DFT results

- CsRb3Sr4Sb4 (space group I4mm): GGA-PBEsol bulk modulus B 16 GPa
- YRu2Ga2B (space group P4/mmm, no. 123), substitutional Au impurity at the Ru site (Au_Ru), 1 in every 8 substituted: WC (remark: doubtful: it includes the strain energy of another functional's geometry) substitution energy 1.7 eV